DFT results

DFT (r2SCAN) gives CaLa3Ir2 intermetallic (Ibam, No. 72) an interband imaginary permittivity ε″ at 0.5 eV of 57, an interband imaginary permittivity ε″ at 0.75 eV of 44, an interband imaginary permittivity ε″ at 1 eV of 29, an interband imaginary permittivity ε″ at 1.25 eV of 26, an interband imaginary permittivity ε″ at 1.5 eV of 18 and an interband imaginary permittivity ε″ at 2 eV of 10.

DFT (r2SCAN) gives BaCaNb4O12 (P4/mmm) a Nb–O nearest-neighbor distance of 1.95 Å, a Ca–O nearest-neighbor distance of 2.74 Å and a Ba–O nearest-neighbor distance of 2.80 Å.

DFT (r2SCAN) predicts that Fe4CoSiB2 (I4/mcm, No. 140) has a number of electrons in occupied 3d states per Fe atom of 6.8, an iron 3d band centre (filled states only, Fermi level at zero) of -3.03 eV, a number of electrons in occupied 3d states per Co atom of 7.8, a cobalt 3d band centre (filled states only, Fermi level at zero) of -2.93 eV, a number of electrons in occupied 3p states per Si atom of 3.2 and a silicon 3p band centre (filled states only, Fermi level at zero) of -4.83 eV.

DFT (r2SCAN) predicts that Ti3Pd4Sb4 (titanium palladium antimonide) (I-42m, No. 121) has a formation enthalpy of -0.66 eV atom⁻¹.

DFT (r2SCAN) predicts that ordered Sr1.5Ca0.5Ge (Ibam, No. 72) has a V_zz(Ca) of -0.70 ×10²¹ V/m², an asymmetry parameter η of the Ca EFG tensor of 0.41, an absolute value of the nuclear quadrupole coupling constant of calcium of 0.686 MHz, a highest pure quadrupole resonance frequency of calcium of 0.144 MHz, a V_zz(Ge) of -1.46 ×10²¹ V/m² and an asymmetry parameter η of the Ge EFG tensor of 0.31.

r2SCAN+rVV10 predicts that NaCuIn2Se4 (I-4) has a formation enthalpy of -0.72 eV atom⁻¹.

DFT (r2SCAN) predicts that the 99Ru Mössbauer spectrum of ScNbRu2 (Pmma) has an average Mössbauer isomer shift (IS) referenced to ruthenium metal of -0.03 mm/s.

DFT (r2SCAN) predicts that Sr8AgZn2 intermetallic (C2/m, No. 12) has a stiffness matrix element C44 of 12.0 GPa, a stiffness matrix element C55 of 6.7 GPa, a stiffness matrix element C66 of 13.1 GPa, a stiffness matrix element C15 of -2.4 GPa, a stiffness matrix element C25 of -0.3 GPa and a stiffness matrix element C35 of -0.9 GPa.

DFT (r2SCAN) predicts that Ag14InSb (silver indium antimonide) (Amm2, No. 38) has an absolute value of the nuclear quadrupole coupling constant of antimony of 35.6 MHz and a highest pure quadrupole resonance frequency of antimony of 9.77 MHz.

DFT (r2SCAN) gives Mg2Ni7 (C2/m) a mean Bader charge on magnesium atoms of 1.61 e and a mean Bader charge on nickel atoms of -0.46 e.

DFT (r2SCAN) gives Ta2V3Sn (P63/mmc) a real part of the dielectric constant at a wavelength of 633 nm of -3.3 and an Im(ε) at 633 nm of 25.

DFT (r2SCAN) gives MgAu2Zn4 intermetallic (R-3m, No. 166) a density of states at the Fermi energy of 0.26 per eV per atom.

r2SCAN+U+rVV10 predicts that HgFe2Br8 (mercury iron bromide) (C2/m, No. 12) has an effective hole mass parallel to a of 2.5 m_0, a b-axis hole effective mass of 3.0 m_0 and a m_h* (⊥ ab plane) of 6.4 m_0.

DFT (r2SCAN) predicts that Ba3ThZr2O9 (barium thorium zirconium oxide) (P-3m1, No. 164) has an effective hole mass parallel to the ab plane of 1.5 m_0 and a c-axis hole mass m_h,c of 1.1 m_0.

DFT (r2SCAN) predicts that BaRh2SnP (barium rhodium tin phosphide) (I4mm, No. 107) has a ħω_p of 3.39 eV, a root-mean-square Fermi velocity of 4.89 ×10⁵ m/s, a λ × ρ_0 of 22.8 ×10⁻¹⁶ Ω m², an ω_p,min of 2.52 eV, a max. plasma freq. of 3.75 eV and a resistivity × MFP along the best axis of 19.4 ×10⁻¹⁶ Ω m².

DFT (r2SCAN) predicts that FeIr2Ge4 (iron iridium germanide) (C2/m, No. 12) has an average Bader volume of Fe of 11.7 Å³, an average Bader volume of Ir of 19.9 Å³ and an average Bader volume of Ge of 16.8 Å³.